Computed values

* rhombohedral Mg3Cu2Se5 (R-3m): MACE-MPA-0 (machine-learned potential) lowest zone-center optical phonon frequency (negative if imaginary) 28.89 cm-1
* cubic TaNiCuZn (F-43m): PBEsol incompressibility 196 GPa